Computed values

## InGaZnO4:Nb (R3m) at a doping concentration of 4.9×10²⁰ cm⁻³ (4% of Ga replaced), crystal with Ga and Zn in separate layers, periodic array of neutral dopants, at the undoped r2SCAN lattice, site symmetry m
r2SCAN meta-GGA results
remark: not checked against measurements
lattice strain along c if the cell were freed: 0.159 %
lattice strain perpendicular to c if the cell were freed: 0.335 %
linear lattice strain per dopant density: 5.64 Å³
calculated change in the band gap from the dopants' lattice strain alone: -0.029 eV